With DFT (PBEsol), we obtain for SrLaPt2Sb2 in P-3m1 a calculated Eg of 0.00 eV.
With hybrid DFT (HSE06), we obtain for HfIn2MgO6 in R3, No. 146 (under uniaxial strain of -3% in the [11-20] direction) a cell parameter a of 5.398 angstrom, a cell parameter along the c axis of 14.54 angstrom, a calculated density of 7.340 g cm⁻³, a mean nearest-neighbour distance of 2.052 angstrom, a smallest first-neighbour distance of magnesium of 2.032 angstrom and a longest Mg–neighbour distance in the first coordination sphere of 2.256 angstrom.